crystal	symmetry	case	method	remark	result
one Cr atom on free-standing intact monolayer h-BN under 6% biaxial tension	-	-	HSE06+rVV10 on r2SCAN+rVV10 geometries	the same calculation in r2SCAN+rVV10 missed its lab check	adsorption energy at the most stable site, relative to the isolated atom (positive = bound) 0.24 eV; E_TS (through-sheet penetration, free atom = 0) 4.06 eV
one tin atom on an unsupported 1T-SnS₂ monolayer with two sulfur vacancies, one on each side, at the closest possible distance	-	-	HSE06+rVV10 on r2SCAN+rVV10 geometries	the same calculation in r2SCAN+rVV10 missed its lab check	adsorption energy at the most stable site, relative to the isolated atom (positive = bound) 3.67 eV; E_TS (through-sheet penetration, free atom = 0) -1.58 eV; energy relative to an adatom on the pristine sheet at its deepest site -1.39 eV; relative energy of the pass-through transition state (zero: adatom on pristine sheet) 0.70 eV
single Rh adatom on freestanding monolayer graphene with a divacancy edged by 4 alternating N and O dopants	-	-	r2SCAN+rVV10	this method missed its lab check	adsorption energy at the most stable site, relative to the isolated atom (positive = bound) 4.00 eV; E_TS (through-sheet penetration, free atom = 0) -2.41 eV; E_f at the lowest-energy site (μ_Rh = bulk Rh) 1.79 eV; energy of the penetration transition state referenced to bulk Rh 3.37 eV; energy relative to an adatom on the pristine sheet at its deepest site -2.61 eV; relative energy of the pass-through transition state (zero: adatom on pristine sheet) -1.02 eV
one Ta atom on suspended single-layer 1H-WSe₂ with two vertically aligned Se vacancies, one per face	-	-	r2SCAN+rVV10	this method missed its lab check	adsorption energy at the most stable site, relative to the isolated atom (positive = bound) 6.03 eV; E_TS (through-sheet penetration, free atom = 0) -3.87 eV; E_f at the lowest-energy site (μ_Ta = bulk Ta) 2.27 eV; energy of the penetration transition state referenced to bulk Ta 4.43 eV; energy relative to an adatom on the pristine sheet at its deepest site -4.04 eV; relative energy of the pass-through transition state (zero: adatom on pristine sheet) -1.89 eV
lone antimony atom on a free-standing one-layer 1H-WSe₂ membrane with a small pore of two neighbouring missing Se columns	-	-	RPBE on r2SCAN+rVV10 geometries	the same calculation in r2SCAN+rVV10 missed its lab check	adsorption energy at the most stable site, relative to the isolated atom (positive = bound) 2.29 eV; E_TS (through-sheet penetration, free atom = 0) -0.18 eV; energy relative to an adatom on the pristine sheet at its deepest site -2.37 eV; relative energy of the pass-through transition state (zero: adatom on pristine sheet) -0.26 eV
one Hf atom on free-standing graphene with a four-atom hole (one C and its three neighbours)	-	-	RPBE on r2SCAN+rVV10 geometries	the same calculation in r2SCAN+rVV10 missed its lab check	adsorption energy at the most stable site, relative to the isolated atom (positive = bound) 5.64 eV; E_TS (through-sheet penetration, free atom = 0) -5.42 eV; energy relative to an adatom on the pristine sheet at its deepest site -4.75 eV; relative energy of the pass-through transition state (zero: adatom on pristine sheet) -4.53 eV
Mo	Im-3m	Ti-Ti pair (Ti on Mo's site), 108-site supercell, 2.79 Å apart, on lattice sites 2.73 Å apart, sharing no host neighbours	RPBE on rescaled r2SCAN geometries	the same calculation in r2SCAN missed its lab check on indium's pairs in Cu and Ag	binding energy (positive for attraction) -0.205 eV
lone In atom on a substrate-free h-BN monolayer having a single vacancy at an B site	-	-	rev-vdW-DF2 on r2SCAN+rVV10 geometries	the same calculation in r2SCAN+rVV10 missed its lab check	adsorption energy at the most stable site, relative to the isolated atom (positive = bound) 5.81 eV; E_TS (through-sheet penetration, free atom = 0) -4.46 eV; energy relative to an adatom on the pristine sheet at its deepest site -5.52 eV; relative energy of the pass-through transition state (zero: adatom on pristine sheet) -4.17 eV
Sn (single atom) / free-standing pristine 1L 1H-TaS₂	-	-	rev-vdW-DF2	the same calculation in r2SCAN+rVV10 missed its lab check	adsorption energy at the most stable site, relative to the isolated atom (positive = bound) 3.88 eV; E_TS (through-sheet penetration, free atom = 0) 1.99 eV; E_f at the lowest-energy site (μ_Sn = bulk Sn) -0.59 eV; energy of the penetration transition state referenced to bulk Sn 5.28 eV
one Ga atom on free-standing monolayer h-BN with a single B vacancy	-	-	r2SCAN+rVV10	this method missed its lab check	adsorption energy at the most stable site, relative to the isolated atom (positive = bound) 8.75 eV; E_TS (through-sheet penetration, free atom = 0) -8.30 eV; E_f at the lowest-energy site (μ_Ga = bulk Ga) -5.71 eV; energy of the penetration transition state referenced to bulk Ga -5.27 eV; energy relative to an adatom on the pristine sheet at its deepest site -8.42 eV; relative energy of the pass-through transition state (zero: adatom on pristine sheet) -7.98 eV
Cu	Fm3̄m	substitutional Ru-F pair (both on Cu sites), 108-site supercell	RPBE on rescaled r2SCAN geometries	the same calculation in r2SCAN missed its lab check on indium's pairs in Cu and Ag	binding energy of the lowest-energy configuration found (positive = attractive) 0.024 eV
one Mg atom on free-standing graphene with a N-substituted C monovacancy (3 N atoms replacing the rim atoms)	-	-	HSE06+rVV10 on r2SCAN+rVV10 geometries	the same calculation in r2SCAN+rVV10 missed its lab check	adsorption energy at the most stable site, relative to the isolated atom (positive = bound) 3.60 eV; E_TS (through-sheet penetration, free atom = 0) -1.58 eV; energy relative to an adatom on the pristine sheet at its deepest site -3.43 eV; relative energy of the pass-through transition state (zero: adatom on pristine sheet) -1.41 eV
one Re atom on free-standing graphene with a trivacancy	-	-	HSE06+rVV10 on r2SCAN+rVV10 geometries	the same calculation in r2SCAN+rVV10 missed its lab check; a second code binds it more weakly	adsorption energy at the most stable site, relative to the isolated atom (positive = bound) 9.32 eV; E_TS (through-sheet penetration, free atom = 0) -9.19 eV
one Bi atom on free-standing monolayer 1H-MoS2 with two neighbouring empty S columns	-	-	RPBE on r2SCAN+rVV10 geometries	the same calculation in r2SCAN+rVV10 missed its lab check	adsorption energy at the most stable site, relative to the isolated atom (positive = bound) 2.15 eV; E_TS (through-sheet penetration, free atom = 0) 1.90 eV; energy relative to an adatom on the pristine sheet at its deepest site -2.20 eV; relative energy of the pass-through transition state (zero: adatom on pristine sheet) 1.85 eV
Cr (single atom) / free-standing pristine 1L 1H-TaS₂	-	-	r2SCAN+rVV10 on rev-vdW-DF2 geometries	this method missed its lab check; noisy, as this method makes the sheet falsely magnetic	adsorption energy at the most stable site, relative to the isolated atom (positive = bound) 3.07 eV; E_TS (through-sheet penetration, free atom = 0) 0.66 eV
single W atom on freestanding 1H-WS₂ monolayer with one S vacancy in the top S layer	-	-	r2SCAN+rVV10	this method missed its lab check	adsorption energy at the most stable site, relative to the isolated atom (positive = bound) 4.52 eV; E_TS (through-sheet penetration, free atom = 0) -0.40 eV; E_f at the lowest-energy site (μ_W = bulk W) 3.84 eV; energy of the penetration transition state referenced to bulk W 7.96 eV; energy relative to an adatom on the pristine sheet at its deepest site -3.09 eV; relative energy of the pass-through transition state (zero: adatom on pristine sheet) 1.03 eV
one Ga atom on free-standing graphene with a six-atom hole (one ring) whose 6 rim atoms are replaced by O	-	-	rev-vdW-DF2 on r2SCAN+rVV10 geometries	the same calculation in r2SCAN+rVV10 missed its lab check	adsorption energy at the most stable site, relative to the isolated atom (positive = bound) 1.18 eV; energy relative to an adatom on the pristine sheet at its deepest site -0.16 eV
Al	Fm3̄m	B-N interstitial pair, 108-site supercell	r2SCAN	not checked against measurements	binding energy of the lowest-energy configuration found (positive = attractive) 0.278 eV
one Ta atom on free-standing monolayer h-BN with a single B vacancy, at 6% biaxial tension	-	-	rev-vdW-DF2 on r2SCAN+rVV10 geometries	the same calculation in r2SCAN+rVV10 missed its lab check	adsorption energy at the most stable site, relative to the isolated atom (positive = bound) 12.73 eV; E_TS (through-sheet penetration, free atom = 0) -12.69 eV
Na/1H-WSe₂ free-standing monolayer with two adjacent top-face Se monovacancies (one Na atom)	-	-	r2SCAN+rVV10	this method missed its lab check	adsorption energy at the most stable site, relative to the isolated atom (positive = bound) 2.12 eV; E_TS (through-sheet penetration, free atom = 0) 3.83 eV; E_f at the lowest-energy site (μ_Na = bulk Na) -0.99 eV; energy of the penetration transition state referenced to bulk Na 4.96 eV; energy relative to an adatom on the pristine sheet at its deepest site -1.32 eV; relative energy of the pass-through transition state (zero: adatom on pristine sheet) 4.63 eV
single palladium adatom on suspended monolayer ZrS₂ (1T polytype) without defects	-	-	r2SCAN+rVV10	this method missed its lab check	adsorption energy at the most stable site, relative to the isolated atom (positive = bound) 3.95 eV; E_f at the lowest-energy site (μ_Pd = bulk Pd) 0.49 eV
lone K atom on a substrate-free h-BN monolayer having a divacancy	-	-	rev-vdW-DF2 on r2SCAN+rVV10 geometries	the same calculation in r2SCAN+rVV10 missed its lab check	adsorption energy at the most stable site, relative to the isolated atom (positive = bound) 3.69 eV; E_TS (through-sheet penetration, free atom = 0) 0.95 eV; energy relative to an adatom on the pristine sheet at its deepest site -3.48 eV; relative energy of the pass-through transition state (zero: adatom on pristine sheet) 1.16 eV
Hf (single atom) / free-standing pristine 1L 1H-TaS₂	-	-	rev-vdW-DF2	the same calculation in r2SCAN+rVV10 missed its lab check	adsorption energy at the most stable site, relative to the isolated atom (positive = bound) 7.15 eV; E_TS (through-sheet penetration, free atom = 0) -3.61 eV; E_f at the lowest-energy site (μ_Hf = bulk Hf) -0.67 eV; energy of the penetration transition state referenced to bulk Hf 2.87 eV
Ag	Fm-3m	In-Pt pair (In on Ag's site and Pt on Ag's site), 108-site supercell, 2.78 Å apart, on lattice sites 2.90 Å apart, sharing 4 host neighbours	RPBE on rescaled r2SCAN geometries	the same calculation in r2SCAN missed its lab check on indium's pairs in Cu and Ag	binding energy (positive for attraction) 0.106 eV
one V atom on free-standing monolayer InSe with one Se vacancy in the upper face	-	-	HSE06+rVV10 on r2SCAN+rVV10 geometries	the same calculation in r2SCAN+rVV10 missed its lab check	adsorption energy at the most stable site, relative to the isolated atom (positive = bound) 3.61 eV; E_TS (through-sheet penetration, free atom = 0) -1.98 eV; energy relative to an adatom on the pristine sheet at its deepest site -2.25 eV; relative energy of the pass-through transition state (zero: adatom on pristine sheet) -0.62 eV
one Hf atom on a free-standing 1H-MoS₂ sheet with an O impurity on one S site of the upper surface	-	-	HSE06+rVV10 on r2SCAN+rVV10 geometries	the same calculation in r2SCAN+rVV10 missed its lab check; a lower state that displaces an atom of the sheet isn't counted	adsorption energy at the most stable site, relative to the isolated atom (positive = bound) 4.64 eV; energy relative to an adatom on the pristine sheet at its deepest site -2.01 eV
one Cd atom on a freestanding ML h-BN membrane with a tetra-vacancy (N site and its three nearest-neighbour sites empty)	-	-	r2SCAN+rVV10	this method missed its lab check	adsorption energy at the most stable site, relative to the isolated atom (positive = bound) 4.25 eV; E_f at the lowest-energy site (μ_Cd = bulk Cd) -2.92 eV; energy relative to an adatom on the pristine sheet at its deepest site -4.07 eV
single Nb atom on suspended single-layer 1T-PtS₂ with one V_S in the top face	-	-	r2SCAN+rVV10	this method missed its lab check; a lower state that displaces an atom of the sheet isn't counted	adsorption energy at the most stable site, relative to the isolated atom (positive = bound) 6.54 eV; E_f at the lowest-energy site (μ_Nb = bulk Nb) 0.22 eV
one Sb atom on free-standing monolayer 1H-MoSe2 with two neighbouring empty Se columns	-	-	r2SCAN+rVV10	this method missed its lab check	adsorption energy at the most stable site, relative to the isolated atom (positive = bound) 3.40 eV; E_TS (through-sheet penetration, free atom = 0) -2.03 eV; E_f at the lowest-energy site (μ_Sb = bulk Sb) -0.60 eV; energy of the penetration transition state referenced to bulk Sb 0.76 eV; energy relative to an adatom on the pristine sheet at its deepest site -3.11 eV; relative energy of the pass-through transition state (zero: adatom on pristine sheet) -1.75 eV
one Ga atom on free-standing monolayer 1H-WS2 with one W vacancy	-	-	RPBE on r2SCAN+rVV10 geometries	the same calculation in r2SCAN+rVV10 missed its lab check	adsorption energy at the most stable site, relative to the isolated atom (positive = bound) 3.83 eV; energy relative to an adatom on the pristine sheet at its deepest site -3.53 eV
one Fe adatom on free-standing monolayer 1T-PtSe₂ with one Pt vacancy	-	-	HSE06+rVV10 on r2SCAN+rVV10 geometries	the same calculation in r2SCAN+rVV10 missed its lab check; may not be converged; the atom pulls one of the sheet's from its place; a much deeper state that heals the lattice may be missing	adsorption energy at the most stable site, relative to the isolated atom (positive = bound) 6.85 eV; energy relative to an adatom on the pristine sheet at its deepest site -5.36 eV
one lithium atom on an unsupported 1T-HfS₂ monolayer with two sulfur vacancies, one on each side, at the closest possible distance	-	-	r2SCAN+rVV10	this method missed its lab check; a site away from the opening is lower	adsorption energy at the most stable site, relative to the isolated atom (positive = bound) 2.77 eV; E_f at the lowest-energy site (μ_Li = bulk Li) -1.15 eV; energy relative to an adatom on the pristine sheet at its deepest site 0.06 eV